First-principles data

When SrPdBr4 (I-4m2) is calculated with r2SCAN+rVV10, the hole effective mass m$_{h}$* in the (001) plane is 8.7 mₑ and the m$_{h}$* along c is 0.92 mₑ.
When SrAl4Te7 (Pmn21) is calculated with r2SCAN+rVV10, the b-axis hole effective mass is 0.70 mₑ, the m$_{h}$* along c is 2.0 mₑ and the m*$_{h}$,a is 4.1 mₑ.
When CrP$_{2}$O$_{7}$ (P2$_{1}$/c, #14) is calculated with r2SCAN+U, the b-axis hole effective mass is 3.3 mₑ, the hole effective mass at 6 degrees from the crystallographic a direction is 3.5 mₑ and the m$_{h}$* (6° from c*) is 6.6 mₑ.
When UHSeS (R3m, #160) is calculated with r2SCAN+rVV10, the hole effective mass m$_{h}$* in the (001) plane is 3.5 mₑ.
When Tl2ZrCl5F (I4mm) is calculated with r2SCAN+rVV10, the hole effective mass m$_{h}$* in the (001) plane is 1.2 mₑ and the m$_{h}$* along c is 0.69 mₑ.
When PbAt$_{2}$ (P6$_{3}$mc, #186) is calculated with r2SCAN+rVV10, the hole effective mass m$_{h}$* in the (001) plane is 0.85 mₑ and the m$_{h}$* along c is 0.49 mₑ.
We ran r2SCAN+U on Li$_{2}$Cr(AsO$_{4}$)(CO$_{3}$) (P2$_{1}$/m, #11) and found that its b-axis hole effective mass is 2.2 mₑ.
When Mg$_{2}$ZnCl$_{6}$ (P$\bar{3}$1m, #162) is calculated with r2SCAN+rVV10, the hole effective mass m$_{h}$* in the (001) plane is 3.4 mₑ and the m$_{h}$* along c is 2.1 mₑ.